First-principles data

Q: What does optB88-vdW//rev-vdW-DF2 give for RuO(C6H6)(a) → Ru(C6H6)(a) + O(a) on the Ru(10-15) facet (remark: this method puts whole depositions too far uphill; a bond is so stretched that an adsorbate may be little more than its pieces)?
A: The surface reaction energy ΔE, each adsorbate in its own cell is -0.64 eV.

Q: What does RPBE//rev-vdW-DF2 give for the reaction H2* + I* → HI* + H* on Al-terminated Al3Ti(110) (remark: not checked against measurements)?
A: The surface reaction energy ΔE, each adsorbate in its own cell is 1.30 eV.

Q: What does HSE06-D3(BJ)//r2SCAN+rVV10 give for the reaction O-ZnEt* + OH → O-Zn(OH)* + Et (ligand's substitution by a radical; following O-H* + ZnEt2 → O-ZnEt* + C2H6; the grafted Zn is bonded to one O and one OH of the surface) on hydroxylated (0001) surface of wurtzite-type ZnO, bearing 5.6 bridging OH groups per square nanometre (1.08 nm² supercell) (remark: not checked against measurements; the polar slab has an unscreened field)?
A: The reaction energy from separated reactants to separated products is -1.55 eV.

Q: What does optB88-vdW//rev-vdW-DF2 give for the reaction HI* + O* → OH* + I* on Al/Ni-terminated NiAl(110) (remark: not checked against measurements)?
A: The surface reaction energy ΔE, each adsorbate in its own cell is -1.05 eV.

Task: estimate the optB88-vdW//r2SCAN+rVV10 result for the reaction O-[C4H12NSi]* + MoO2Cl2 → O-MoOCl2(O[C4H12NSi])* at a full inhibitor layer of bis(dimethylamino)dimethylsilane (bound by SiMe2(NMe2)2 + H* → SiC4H12N* + C2H7N; 2.1 per nm²), less one molecule per cell, on a-SiO2 with a surface OH coverage of 4.1 per nm² (surface cell area 1.45 nm²) (remark: not checked against measurements; one patch of a glass that a learned potential made; the reference layer relaxed to a lower form; the slab has a lower form).
Answer: adsorbed-product state energy with respect to the isolated reactants -0.45 eV

Q: What does optB88-vdW//rev-vdW-DF2 give for bromine-assisted activation H2* + Br* → HBr* + H* on Mo(110) precovered with 6.2 Br per nm² (supercell area of 1.12 nm²) (remark: not checked against measurements)?
A: The surface reaction energy ΔE, each adsorbate in its own cell is 1.29 eV.

Q: What does optB88-vdW//rev-vdW-DF2 give for the elementary step *SiCl2N(C(CH3)(NCH3))(CH3) → *SiClN(C(CH3)(NCH3))(CH3) + *Cl over NiSi2(111) (Si-terminated) (remark: not checked against measurements)?
A: The surface reaction energy ΔE, each adsorbate in its own cell is -0.17 eV.

Q: What does rev-vdW-DF2//r2SCAN+rVV10 give for the reaction O-H* + Si(nPr)(OMe)3 → O-Si(nPr)(OMe)2* + MeOH (Si(nPr)(OMe)3 = trimethoxy(propyl)silane) on a-HfO2 with a surface OH coverage of 6.7 per nm² (surface cell area 1.19 nm²) (remark: not checked against measurements; one patch of a glass that a learned potential made; other bonds change too)?
A: The adsorbed-product state energy with respect to the isolated reactants is -1.37 eV, the reaction energy from the separated reactants to the separated products is -0.69 eV and the energy of desorption of the volatile product is 0.68 eV.

Q: What does r2SCAN+rVV10 give for the reaction Cl* + H* → HCl(g) (recombinative desorption) at two neighbouring rebonded atoms at a step's foot (Ge-Cl and Ge-H) on 2×1-reconstructed Si(001) with rebonded SB steps, otherwise Cl-terminated (4.73 nm² supercell) (remark: not checked against measurements; a state with two lone dangling bonds may have a lower, spin-polarized form)?
A: The ΔE_rxn (separated products) is 2.31 eV, the reaction energy to the adsorbed products, before desorption is 1.88 eV and the energy required to desorb the gaseous product is 0.43 eV.

Q: What does rev-vdW-DF2 give for the decomposition of adsorbed TaF4 to adsorbed TaF3 and adsorbed F on the nitrogen-terminated (10-11) face of ε-TaN (remark: this method puts whole depositions too far uphill)?
A: The surface reaction energy ΔE, each adsorbate in its own cell is -0.59 eV.

Q: What does optB88-vdW//rev-vdW-DF2 give for the surface reaction SiHOCH3(a) → SiOCH3(a) + H(a) on the Si termination of HfSi(210) (unit cell axes b < c < a) (remark: not checked against measurements)?
A: The surface reaction energy ΔE, each adsorbate in its own cell is 0.29 eV.

Task: estimate the rev-vdW-DF2 result for *AlHBr2 → *AlBr2 + *H on Al3Ta(110) (Al-terminated) (remark: this method puts whole depositions too far uphill).
Answer: surface reaction energy ΔE, each adsorbate in its own cell 0.68 eV

Task: estimate the r2SCAN+rVV10 result for the reaction SiH2* → SiH* + H* (decomposition of an adsorbed fragment; the group's H moves to a surface Si atom that is two bonds from its site) bridging the two atoms of one dimer (Si and Si) on otherwise clean Si(001)-2×1 with an in-plane strain of −1.5% (2.29 nm² supercell) (remark: not checked against measurements; the path was followed in a higher electronic state).
Answer: reaction energy, E(products) − E(reactants) 0.09 eV

Q: What does rev-vdW-DF2 give for the reaction Mo((CH3)3CN)2(N(CH3)2)(NH2)* → Mo((CH3)3CN)2(N(CH3)2)* + NH2* on Mo/N-terminated β-Mo2N(001) (remark: this method puts whole depositions too far uphill; the program warned about an electronic state)?
A: The surface reaction energy ΔE, each adsorbate in its own cell is 0.57 eV.

Task: estimate the RPBE//r2SCAN+rVV10 result for the reaction CH3O3S* + H2O → MeSO3H + OH* at a full inhibitor layer of methanesulfonic acid (bound by MeSO3H → CH3SO3* + ½ H2; 6.1 per nm²) on W(110) (clean surface) (surface cell area 1.48 nm²) (remark: r2SCAN+rVV10 missed its lab check on layers' densities and losses).
Answer: adsorbed-product state energy with respect to the isolated reactants 1.03 eV, reaction energy from the separated reactants to the separated products -1.07 eV and energy of desorption of the volatile product -2.09 eV

Task: estimate the ωB97M-V//r2SCAN+rVV10 result for the reaction O-H* + AsH3 → O-AsH2* + H2 on amorphous Al2O3 with 7.2 OH per nm² (1.11 nm² cell) (remark: not checked against measurements; a product has no bond to the surface, and might desorb; includes a surface proton's move; one patch of a glass that a learned potential made; the slab has a lower form).
Answer: adsorbed-product state energy with respect to the isolated reactants 0.38 eV, reaction energy from the separated reactants to the separated products 0.50 eV, reaction energy from the separated reactants to the separated products, with the surface annealed 0.24 eV and energy of desorption of the volatile product 0.13 eV

Q: What does optB88-vdW//rev-vdW-DF2 give for the elementary step cyclo[C(C)CHCHCHCH]* → cyclo[C(C)CCHCHCH]* + H* on the Rh(111) surface (remark: not checked against measurements)?
A: The surface reaction energy ΔE, each adsorbate in its own cell is 0.59 eV.

Task: estimate the optB88-vdW//rev-vdW-DF2 result for *SiBr4 → *SiBr3 + *Br on TaSi2(10-12) (Si-terminated) (remark: not checked against measurements).
Answer: surface reaction energy ΔE, each adsorbate in its own cell -1.27 eV

Q: What does HSE06-D3(BJ)//r2SCAN+rVV10 give for the etch step (*N)2GeF2 + HCl(g) → (*N)GeClF2 + *NH (HCl breaking the Ge-N back bond; once the site has reacted with 1 HF; Ge in place of the reacting Si atom; the site also has a dative bond to *NH2) on β-Si3N4(0001) with 6.0 NH2 and 6.0 NH per nm² (1.50 nm² cell) (remark: not checked against measurements; other bonds change too)?
A: The energy of reaction from isolated reactants to product at the most favorable site sampled is -0.80 eV.

Task: estimate the rev-vdW-DF2 result for the reaction Zr(N(CH3)2)(Cp)* → Zr(Cp)* + N(CH3)2* on Si-terminated ZrSi2(021) (axes c < a < b) (remark: this method puts whole depositions too far uphill).
Answer: surface reaction energy ΔE, each adsorbate in its own cell -0.73 eV

Task: estimate the r2SCAN+rVV10 result for the reaction Cl* + H* → HCl(g) (recombinative desorption) at neighbouring atoms of two dimers in one row (Si-Cl and Si-H) on otherwise clean Si(001)-2×1 with one Ga atom at the nearest like top-layer site not bonded to the site (2.36 nm² supercell) (remark: not checked against measurements).
Answer: ΔE_rxn (separated products) 2.80 eV, reaction energy to the adsorbed products, before desorption 2.43 eV and energy required to desorb the gaseous product 0.38 eV

Q: What does r2SCAN+rVV10//rev-vdW-DF2 give for the reaction Al(N(CH3)2)* + H* → Al* + HN(CH3)2* on Al-terminated γ-TiAl(110) (remark: this method puts whole depositions too far uphill; the slab's lower magnetic state isn't used)?
A: The surface reaction energy ΔE, each adsorbate in its own cell is 0.89 eV.

Task: estimate the r2SCAN+rVV10 result for the reaction Mg (adatom) + Al (top layer) → Mg (top layer) + Al (adatom) (an adatom's exchange into the top layer) on clean (110) surface of AlAs (1.36 nm² supercell) (remark: not checked against measurements).
Answer: reaction energy, E(products) − E(reactants) 0.53 eV and reaction energy to the product, at the best site found -0.28 eV

Task: estimate the RPBE//rev-vdW-DF2 result for SiCl2SiCl3* → SiCl3* + SiCl2* on Si-terminated CoSi2(111) (remark: not checked against measurements).
Answer: surface reaction energy ΔE, each adsorbate in its own cell -0.63 eV

Q: What does optB88-vdW//rev-vdW-DF2 give for CH2OH* → HCHO* + H* on Co/Si-terminated CoSi(100) (remark: not checked against measurements)?
A: The surface reaction energy ΔE, each adsorbate in its own cell is -0.28 eV.

Q: What does RPBE//rev-vdW-DF2 give for the dissociation of adsorbed TiNI3 into adsorbed TiI3 and adsorbed N on the N/Ti-terminated (100) surface of TiN (remark: this method puts whole depositions too far uphill)?
A: The surface reaction energy ΔE, each adsorbate in its own cell is 2.46 eV.

Q: What does RPBE//rev-vdW-DF2 give for the reaction Al(C2H5)(acac)* → Al(acac)* + C2H5* on Al/Co-terminated CoAl(110) (acac: acetylacetonate) (remark: this method puts whole depositions too far uphill; the program warned about an electronic state)?
A: The surface reaction energy ΔE, each adsorbate in its own cell is -0.58 eV.

Task: estimate the RPBE//r2SCAN+rVV10 result for the etch step *IrF3 + *F → IrF4(g) (the Ir is an adatom, and takes F from the terrace) on Ir(111) with 1.0 F/nm² on the terrace (1.02 nm² supercell) (remark: not checked against measurements).
Answer: reaction energy to the adsorbed products, before desorption 0.62 eV and energy of reaction forming the adsorbed product, lowest-energy structure found 0.43 eV

Q: What does ωB97M-V//r2SCAN+rVV10 give for the reaction O-H* + Mo(NMe2)4 → O-Mo(NMe2)3* + HNMe2 (Mo(NMe2)4 = tetrakis(dimethylamido)molybdenum) on hydroxylated monoclinic ZrO2(-111), with 4.5 bridging OH per nm² (1.33 nm² cell) (remark: not checked against measurements)?
A: The reaction energy from the separated reactants to the separated products is -1.36 eV and the reaction energy from the separated reactants to the separated products, with the surface annealed is -1.58 eV.

Task: estimate the rev-vdW-DF2 result for *CH3CH2CH2C → *CH3CH2CHC + *H on NbSi2(10-12) (Si-terminated) (remark: not checked against measurements).
Answer: surface reaction energy ΔE, each adsorbate in its own cell -0.07 eV

Q: What does RPBE//rev-vdW-DF2 give for *MoOBr3 → *MoOBr2 + *Br on Mo3Si(110) (Si-terminated) (remark: this method puts whole depositions too far uphill)?
A: The surface reaction energy ΔE, each adsorbate in its own cell is -0.40 eV.

Task: estimate the RPBE//rev-vdW-DF2 result for the reaction Ir(acac)2* → Ir(CH3C(O)CHC(CH2)O)(acac)* + H* on Si-terminated IrSi(011) (axes b < a < c) (acac: acetylacetonate) (remark: this method puts whole depositions too far uphill).
Answer: surface reaction energy ΔE, each adsorbate in its own cell 0.50 eV